Simulation summary

Calculations on holes in SbTe (space group P-3m1) with HSE06 + spin-orbit coupling yield a S (300 K, doping 1e+21 cm⁻³) of 5 uV/K.
With HSE06, we obtain for Br4Cs8I3 (space group C2/m) a computed E_gap of 0.49 eV.
Calculations on IrO12Rb2Te3 (space group C2/m) with r2SCAN yield an Ir quadrupolar coupling constant CQ (absolute value) of 512 MHz and a highest NQR transition frequency for Ir of 259 MHz.
With HSE06 + spin-orbit coupling, we obtain for n-type carriers in ordered Ba1.5Sr0.5Ge (space group Ibam) a (PF/τ)_max (300 K) of 7.2 ×10¹⁰ W/(m K² s).
Calculations on hole carriers in Cu2O4Sr (space group I4_1/a) with HSE06 + spin-orbit coupling (remark: The holes are so heavy that they may hop rather than move in bands, which the calculation assumes) yield a S (900 K, doping 1e+18 cm⁻³) of 908 uV/K, a S (900 K, doping 1e+19 cm⁻³) of 710 uV/K, a S (900 K, doping 1e+20 cm⁻³) of 511 uV/K and a S (900 K, doping 1e+21 cm⁻³) of 311 uV/K.
With r2SCAN, we obtain for NNpOsP (space group P4/nmm) an electric field gradient Vzz at Os of 25.5 ×10²¹ V/m², a η of the EFG at Os of 0.00, an Os quadrupolar coupling constant CQ (absolute value) of 531 MHz and a highest NQR transition frequency for Os of 265 MHz.
Calculations on vanadium substituting for Mg in ordered Mg0.25Cd0.75O (space group Pmmm) (in the growth that favours it most) with r2SCAN with HSE06 band edges (remark: further charges may be stable; Its formation energy is below zero at every Fermi level, so either the crystal takes up this defect in bulk, or a competing phase that would limit it isn't listed) yield a defect formation energy ΔHD,q (q = +3, EF = EV) of -4.15 eV and a defect formation energy ΔHD,q (q = +2, EF = EV) of -3.30 eV.
Calculations on Ca5SbP2 (space group I4/mcm) with r2SCAN+rVV10 yield an effective mass of holes in the a–b plane of 2.4 m0 and a hole eff. mass (c direction) of 0.71 m0.